Computed values

1. monoclinic Al₂La₃O₉V (C2/m): r2SCAN+U n(V 3d) per atom summed over filled states 3.1, occupied V 3d band center relative to the valence band maximum -2.62 eV, n(O 2p) per atom summed over filled states 5.0, occupied O 2p band center relative to the valence band maximum -4.27 eV
2. monoclinic ordered AlSI₀.₅Br₀.₅ (Cm): r2SCAN+rVV10 shifted to the HSE06 gap refractive index at 589 nm for light polarized at 51° to a 2.00, nb(589 nm) 2.05, refractive index at 589 nm at 28° to the c axis 2.15
3. monoclinic CaSe₆Sr₅ (C2/m): r2SCAN+rVV10 linear pressure coefficient of Eg -45.1 meV/GPa, calculated band gap volume deformation potential 2.15 eV, calculated slope of the minimum direct gap vs. ln(V/V0) 1.43 eV, B 47.7 GPa
4. Nb10Ge6S (P-31m): r2SCAN G 103 GPa, tensile modulus 261 GPa, Poisson coefficient 0.27, theoretical density 8.30 g/cc, B 191 GPa, universal anisotropy index A^U 0.06